Simulation summary

compound; case; theory; remark; segregation energy from the same defect in bulk NiAl (negative if bound) [eV]
diffusion of the interstitial H along the coincidence interface of NiAl(110) with O-terminated α-quartz SiO2(0001); 15:8 lattice match, 30° rotation, strains of 2.9% and 0.8% in SiO2; GGA-PBEsol; "the same calculation in r2SCAN missed its lab check; an idealized interface; some host atoms leave their sites in the lowest form"; -1.25